Rb2PdH4 (P42/mnm)
functional: r2SCAN shifted to the HSE06 gap
static index of refraction (electronic only): 1.70
high-frequency dielectric constant: 2.88
optical constant n at 589 nm: 1.75
birefringence Δn at long wavelengths: 0.023
birefringence at a wavelength of 589 nm: 0.021
Abbe value: 20

Ba3ZnSb2O9 (P-3m1)
functional: r2SCAN shifted to the HSE06 gap
static index of refraction (electronic only): 2.05
high-frequency dielectric constant: 4.20
optical constant n at 589 nm: 2.16
birefringence Δn at long wavelengths: 0.022
birefringence at a wavelength of 589 nm: 0.013
photon energy hν at the 1 per micron onset of direct absorption: 2.28 eV

Sb3AsS6 (P21/m)
functional: r2SCAN+rVV10 shifted to the HSE06 gap
static index of refraction (electronic only): 3.45
high-frequency dielectric constant: 11.9
optical constant n at 589 nm: 3.86
birefringence Δn at long wavelengths: 0.603
birefringence at a wavelength of 589 nm: 1.010
photon energy hν at the 1 per micron onset of direct absorption: 1.00 eV

C6H2N10O10 (P21/c)
functional: r2SCAN+rVV10 shifted to the HSE06 gap
static index of refraction (electronic only): 1.78
high-frequency dielectric constant: 3.17
optical constant n at 589 nm: 1.83
birefringence Δn at long wavelengths: 0.161
birefringence at a wavelength of 589 nm: 0.196
Abbe value: 20

(NH3OH)Cl (P21/c)
functional: r2SCAN+rVV10 shifted to the HSE06 gap
static index of refraction (electronic only): 1.65
high-frequency dielectric constant: 2.72
optical constant n at 589 nm: 1.67
birefringence Δn at long wavelengths: 0.048
birefringence at a wavelength of 589 nm: 0.049
Abbe value: 56

TlPbI2Cl (Cmcm)
functional: r2SCAN shifted to the HSE06 gap + SOC
static index of refraction (electronic only): 2.47
high-frequency dielectric constant: 6.11
optical constant n at 589 nm: 2.77
birefringence Δn at long wavelengths: 0.249
birefringence at a wavelength of 589 nm: 0.426
photon energy hν at the 1 per micron onset of direct absorption: 2.42 eV

BiPaMoO6 (P-31c)
functional: r2SCAN shifted to the HSE06 gap
static index of refraction (electronic only): 2.57
high-frequency dielectric constant: 6.63
optical constant n at 589 nm: 2.34
birefringence Δn at long wavelengths: 0.357
birefringence at a wavelength of 589 nm: 0.412
photon energy hν at the 1 per micron onset of direct absorption: 1.61 eV

C15H10N2O2S (Cc)
functional: r2SCAN+rVV10 shifted to the HSE06 gap
static index of refraction (electronic only): 1.82
high-frequency dielectric constant: 3.30
optical constant n at 589 nm: 1.87
birefringence Δn at long wavelengths: 0.263
birefringence at a wavelength of 589 nm: 0.304
Abbe value: 19

spinel cadmium indium selenide (Fd-3m)
functional: r2SCAN+rVV10 shifted to the HSE06 gap
static index of refraction (electronic only): 2.79
high-frequency dielectric constant: 7.76
optical constant n at 589 nm: 3.04
photon energy hν at the 1 per micron onset of direct absorption: 1.50 eV
computed absorption threshold measured from the band-gap energy: 0.36 eV
photon energy hν at the 10 per micron onset of direct absorption: 2.80 eV

Li4TaN3 (Ibca)
functional: r2SCAN shifted to the HSE06 gap
static index of refraction (electronic only): 2.22
high-frequency dielectric constant: 4.93
optical constant n at 589 nm: 2.30
birefringence Δn at long wavelengths: 0.119
birefringence at a wavelength of 589 nm: 0.134
Abbe value: 21

Rb2TeCl4F2 (C2/m)
functional: r2SCAN+rVV10 shifted to the HSE06 gap
static index of refraction (electronic only): 1.90
high-frequency dielectric constant: 3.59
optical constant n at 589 nm: 1.98
birefringence Δn at long wavelengths: 0.326
birefringence at a wavelength of 589 nm: 0.416
Abbe value: 13

MnAt2O6 (P21)
functional: r2SCAN+U shifted to the HSE06 gap
static index of refraction (electronic only): 2.34
high-frequency dielectric constant: 5.49
optical constant n at 589 nm: 2.51
birefringence Δn at long wavelengths: 0.218
birefringence at a wavelength of 589 nm: 0.284
photon energy hν at the 1 per micron onset of direct absorption: 2.73 eV